[r²SCAN+rVV10] Tl2CdSnBr6 (space group No. 146): calculated band gap = 2.0 eV
[GW (G0W0 from r²SCAN)] Ca4TiN4 (space group P-1): calculated band gap = 2.6 eV
[r²SCAN] SrLa4Al5 (space group No. 123): calculated band gap = 0.0 eV
[HSE] Ag2PbIrCl8 (space group P2/m): calculated band gap = 0.0 eV
[HSE] NaEuCu2F8 (space group I422): calculated band gap = 4.1 eV
[HSE] Tl2V8O21 (space group No. 12): calculated band gap = 2.2 eV
[HSE] RbHg2FeF8 (space group No. 2): calculated band gap = 3.9 eV
[r²SCAN] Mo2Zn9Ga3 (space group No. 164): calculated band gap = 0.0 eV
[HSE] Ca3YSc3Te8 (space group R-3m): calculated band gap = 0.0 eV
[r²SCAN] K3YbSi2O7 (space group No. 193): calculated band gap = 0.7 eV
[r²SCAN] AcCuIrO5 (space group No. 2): calculated band gap = 0.3 eV
[HSE] AcZnGeH (space group No. 156): calculated band gap = 0.7 eV
[r²SCAN] NbNiB3 (space group No. 63): calculated band gap = 0.0 eV
[r²SCAN] Ba2MgZn4Ga3 (space group P-4m2): calculated band gap = 0.0 eV
[HSE] LiCdInF6 (space group No. 102): calculated band gap = 6.1 eV
[HSE] Zn3BeS4 (space group P-43m): calculated band gap = 4.0 eV
[r²SCAN] Sr5Au2Si2 (space group Cmce): calculated band gap = 0.0 eV
[HSE] ZnIn2S4 (zinc indium sulfide) (space group No. 10): calculated band gap = 2.6 eV; vs expt.: ZnIn2S4 (phase not stated): optical gap = 2.43 eV (powder, direct, hydrothermal microspheres, UV-Vis DRS Tauc plot)
[HSE] Rb2SiH2F4 (space group No. 12): calculated band gap = 8.0 eV
[HSE] CsAcNb2O7 (space group P4/mmm): calculated band gap = 3.1 eV
[r²SCAN] CoNi7Si8 (space group No. 2): calculated band gap = 0.0 eV
[r²SCAN] SrMgGa4 (space group No. 191): calculated band gap = 0.0 eV
[r²SCAN] Mo3MnB3 (space group No. 63): calculated band gap = 0.0 eV
[HSE] KZnAsSe3 (space group P21/m): calculated band gap = 1.8 eV
[HSE] Cs3Gd2Cl9 (space group No. 164): calculated band gap = 5.8 eV
[HSE] C16H32Cl2Ga2N2O2 (space group No. 2): calculated band gap = 3.9 eV
[HSE] VSb2O5 (space group Pnma): calculated band gap = 3.6 eV
[HSE] Na2PtH4 (space group No. 139): calculated band gap = 3.2 eV
[HSE] La2CuTe4 (space group P21): calculated band gap = 0.0 eV
[HSE] Sr3NbAs4 (space group No. 62): calculated band gap = 0.0 eV
[r²SCAN] Eu6TaO12 (space group R-3): calculated band gap = 0.0 eV
[HSE] SnVF4 (space group No. 15): calculated band gap = 2.1 eV